{"formula": "InTe", "sg": "#160", "case": "(0001)-oriented surface, Te-terminated, with In beneath", "xc": "r²SCAN+rVV10", "average surface energy [J/m2]": 0.12, "work of cleavage [meV/Å²]": 15.1, "average tensile surface stress (τ11 + τ22)/2 [N/m]": 0.1}
{"formula": "ilmenite-type ZnGeO3", "sg": "#148", "case": "(10-14)-oriented surface, O-terminated, with 2 O beneath, from the bulk band edges", "xc": "DFT (r2SCAN)", "E_vac − E_VBM [eV]": 8.01}
{"formula": "GaNbO4", "sg": "#12", "case": "(100)-oriented surface, O-terminated, with Nb beneath, from the bulk band edges", "xc": "DFT (r2SCAN)", "E_vac − E_VBM [eV]": 10.14}
{"formula": "Bi2CuO4", "sg": "#108", "case": "(100)-oriented surface, terminated by a half-occupied layer of Cu, with O beneath, from the bulk band edges", "xc": "hybrid DFT (HSE06)", "E_vac − E_VBM [eV]": 6.09}
{"formula": "CdIn2GeAs4", "sg": "I-42m", "case": "Sn on In's site, in the growth that favours it most", "xc": "r²SCAN+rVV10 with HSE06 band edges", "formation energy E_f of the defect with charge +1 for a Fermi level at the top of the valence band [eV]": -0.29, "formation energy E_f of the defect with charge 0 for a Fermi level at the top of the valence band [eV]": 0.17}
{"formula": "BaAgSF", "sg": "P4/nmm", "case": "(102) surface, ending in AgF over BaS", "xc": "DFT (r2SCAN)", "height of occupied surface states above the valence-band maximum (VBM) [eV]": 0.33, "direction-averaged surface stress (tensile positive) [N/m]": 0.6}
{"formula": "trigonal BiF3", "case": "(10-11)-oriented surface, F-terminated, with a half-occupied layer of F, a half-occupied layer of F and Bi beneath", "xc": "DFT (r2SCAN)", "height of occupied surface states above the valence-band maximum (VBM) [eV]": 0.23, "lowest empty surface level below the bottom of the conduction band [eV]": 0.20, "direction-averaged surface stress (tensile positive) [N/m]": -0.2}
{"formula": "BiInS3", "sg": "Pnma", "case": "S on Bi's site", "xc": "hybrid DFT (HSE06)", "trap level Et − Ev (1+/1−) [eV]": 1.21, "trap depth Ec − Et (1+/1−) [eV]": 0.96}